Calculated properties

The point defect Pb_Al (site 4 of 4) in MnAl5 in No. 11 (substituted fraction x = 1/30) was studied in AM05, where its electronic density of states near the Fermi level (within about 0.4 eV) equals 0.538 states/eV per atom.

Ba8CuGa2 in No. 12 was studied in DFT-LDA, where its electronic density of states near the Fermi level (within about 0.4 eV) equals 0.979 states/eV per atom.

SrRhNiGa2 in No. 119 was studied in HISS, where its electronic density of states near the Fermi level (within about 0.4 eV) equals 0.318 states/eV per atom.

MnFe2Co8Ni in No. 35 was studied in r2SCAN meta-GGA, where its electronic density of states near the Fermi level (within about 0.4 eV) equals 0.820 states/eV per atom, its spin polarization near the Fermi level equals -64.36 % and its maximum local spin moment equals 3.223 μ_B.

Within HSEsol, Ir substituting for Au in Au in Fm-3m (1 in 27) (remark: doubtful) is found to have an electronic density of states near the Fermi level (within about 0.4 eV) of 0.210 states/eV per atom.

The point defect Te_Sb (next to 1 In and 5 Sn) in InSn2Sb3 in No. 139 (substituted fraction x = 1/15) was studied in DFT-LDA, where its electronic density of states near the Fermi level (within about 0.4 eV) equals 0.482 states/eV per atom.

Within DFT (PBEsol), the point defect Sn_In in Ba3InO in No. 166 (substituted fraction x = 1/7) is found to have an electronic density of states near the Fermi level (within about 0.4 eV) of 0.723 states/eV per atom.

Within HISS, Nb2VAu2 in No. 139 is found to have an electronic density of states near the Fermi level (within about 0.4 eV) of 0.513 states/eV per atom.

Within HSEsol, TaNi2Ge3 in No. 123 is found to have an electronic density of states near the Fermi level (within about 0.4 eV) of 0.444 states/eV per atom.

Within r2SCAN meta-GGA, PdNb2Te4Se2 in No. 8 is found to have an electronic density of states near the Fermi level (within about 0.4 eV) of 0.254 states/eV per atom.

Within r2SCAN meta-GGA, the point defect W_Nb in Ta6Nb2CN3 in No. 10 (substituted fraction x = 1/4) is found to have an electronic density of states near the Fermi level (within about 0.4 eV) of 0.401 states/eV per atom.

Within WC, Y2Ag2Ga3 in No. 12 is found to have an electronic density of states near the Fermi level (within about 0.4 eV) of 0.483 states/eV per atom.

Within r2SCAN meta-GGA, the point defect Pd_Ge in A15 Cr3Ge (Pd doping level: 12.5%) is found to have an electronic density of states near the Fermi level (within about 0.4 eV) of 0.735 states/eV per atom.

Y5Pd2Ag in No. 69 was studied in optB88-vdW, where its electronic density of states near the Fermi level (within about 0.4 eV) equals 1.139 states/eV per atom.

The point defect Vac_Ga^{×} in Ba2GaSi3 in No. 69 (24-atom simulation cell) was studied in OFR2, where its electronic density of states near the Fermi level (within about 0.4 eV) equals 0.445 states/eV per atom.

The point defect Pb_Ti in B11 TiAg in No. 129 (substituted fraction x = 1/16) was studied in DFT (PBEsol), where its electronic density of states near the Fermi level (within about 0.4 eV) equals 0.605 states/eV per atom.

NbMnAs in P-62m was studied in r2SCAN meta-GGA (remark: not the ground state), where its electronic density of states near the Fermi level (within about 0.4 eV) equals 0.732 states/eV per atom, its spin polarization near the Fermi level equals -10.90 % and its maximum local spin moment equals 3.479 μ_B.

The point defect Te_Se (site 2 of 5) in TaSn4Se10 in No. 164 (substituted fraction x = 1/30) was studied in rVV10 (remark: doubtful), where its electronic density of states near the Fermi level (within about 0.4 eV) equals 0.276 states/eV per atom.

Within mBEEF, the (100) surface of Y3GeC in Cmcm (3.7 Å film) is found to have an electronic density of states near the Fermi level (within about 0.4 eV) of 0.770 states/eV per atom.

The point defect Zr_Ti in Ti2CrPt2CuAl2 in No. 115 (substituted fraction x = 1/8) was studied in HSE06 hybrid DFT, where its electronic density of states near the Fermi level (within about 0.4 eV) equals 0.269 states/eV per atom.

A neutral La vacancy (10-fold site) in La8Ge5Bi in I-4 (28-atom cell) was studied in TASK (remark: doubtful: the average over energy may be far from the value at the Fermi level itself, and can even change the other way), where its electronic density of states near the Fermi level (within about 0.4 eV) equals 0.391 states/eV per atom.

Within HSE06 hybrid DFT, InBi in No. 129 is found to have an electronic density of states near the Fermi level (within about 0.4 eV) of 0.278 states/eV per atom.

Within TASK, Sr2RhCoSi2 in No. 115 is found to have an electronic density of states near the Fermi level (within about 0.4 eV) of 0.471 states/eV per atom.

Within r2SCAN+SOC, the point defect Al_Ge in TiRh4Zn2Ge in No. 123 (substituted fraction x = 1/4) is found to have an electronic density of states near the Fermi level (within about 0.4 eV) of 0.262 states/eV per atom.

Within HSE06 hybrid DFT, the point defect Ni_Cu in Rh3CuAl4 in No. 47 (substituted fraction x = 1/4) is found to have an electronic density of states near the Fermi level (within about 0.4 eV) of 0.300 states/eV per atom.

Y2NbIr3 in No. 194 was studied in r2SCAN+SOC, where its electronic density of states near the Fermi level (within about 0.4 eV) equals 0.639 states/eV per atom.

Within r2SCAN meta-GGA, the point defect In_i^{×} in Sr2Pd3InSn4 in No. 115 (30-atom simulation cell) is found to have an electronic density of states near the Fermi level (within about 0.4 eV) of 0.346 states/eV per atom.

The point defect Zr_Mg^{×} (site 1 of 5) in CaMg14Zr in No. 123 (32-atom simulation cell) was studied in r2SCAN+SOC, where its electronic density of states near the Fermi level (within about 0.4 eV) equals 0.583 states/eV per atom.

Within r2SCAN meta-GGA, the point defect Ge_As (site 1 of 2) in Sc6P2As3Sb in No. 2 (substituted fraction x = 1/9) is found to have an electronic density of states near the Fermi level (within about 0.4 eV) of 0.159 states/eV per atom.

HfSeTe in No. 6 was studied in r2SCAN meta-GGA, where its electronic density of states near the Fermi level (within about 0.4 eV) equals 0.114 states/eV per atom.

The point defect Hf_Ta in TiTa2Ge3Si3 in No. 5 (Hf doping level: 25%) was studied in DFT (PBEsol), where its electronic density of states near the Fermi level (within about 0.4 eV) equals 0.289 states/eV per atom.

The point defect O_N in Ba2IrGaN in No. 123 (O doping level: 12.5%) was studied in DFT (PBEsol), where its electronic density of states near the Fermi level (within about 0.4 eV) equals 0.579 states/eV per atom.